Calculated properties

Calculations on orthorhombic Sc2S2Se (Immm) with SCAN+rVV10 yield a mean electron effective mass of 0.47 m_e.

Calculations on Ca4Cd2As2BiSb (Cm) with HSE06 yield a calculated smallest direct gap of 1.110 eV.